Calculated properties

crystal & space group & system & theory & remark & result \\
\hline
Cd2 S1 Se4 Zn3 & R3m & Mg$_{\mathrm{Cd}}$ (next to 3 S and 1 Se), on 1 of 8 sublattice sites & r2SCAN meta-GGA & - & substitution energy E$_{sub}$ -1.60 eV \\
(10$\bar{1}$0) Ni3 Zn2 Zr1 surface & P$\bar{3}$m1 & film thickness 7.2 Å & r2SCAN+rVV10 & - & work function Φ 3.52 eV \\
CaCr2Se4 & P2/m & neutral Se vacancy (3-fold site), 28-atom cell & B3PW91 & doubtful & calculated largest E$_{g}$ near the Fermi energy 1.033 eV \\
Al1 Ca1 Si1 Zn2 & Imm2 & - & optPBE-vdW & - & DOS within ~0.2 eV of E$_{F}$ 0.206 states/eV per atom \\